Calculated properties

| Crystal | Symmetry | System | Method | Remark | Result |
|---|---|---|---|---|---|
| NaBiHf$_{2}$O$_{6}$ | R3, no. 146 | - | DFT-HSE06 | - | theoretical band gap E$_{g}$ 4.58 eV |
| Mg$_{2}$La$_{2}$Ag$_{3}$AuAl$_{2}$ | C2, no. 5 | - | DFT-HSE06 | - | theoretical band gap E$_{g}$ 0.00 eV |
| Ga$_{2}$SnI$_{6}$ | R3, no. 146 | - | DFT-r2SCAN | doubtful: it includes the strain energy of another functional's geometry | formation energy -0.73 eV per atom |
| In$_{3}$Al$_{2}$P$_{4}$Sb | R3m, no. 160 | - | GFN1-xTB (tight binding) | - | cell volume per atom 24.5 A^3/atom |
| Nb$_{3}$VS$_{10}$ | Pm, no. 6 | - | rVV10 | - | formation energy -0.83 eV per atom |
| NbB$_{4}$ | Immm, no. 71 | - | DFT-HSE06 | - | bulk elastic modulus 260 GPa |
| CsRbThBaS$_{4}$ | P2/m, no. 10 | - | MACE-MPA-0 (machine-learned potential) | without LO-TO splitting | top zone-centre optical mode 262 cm^-1 |
| Cd3HgSTe3 | Pm | at 1.5 GPa | PET-OMat-S (machine-learned potential) | - | cell volume per atom 32.5 A^3/atom |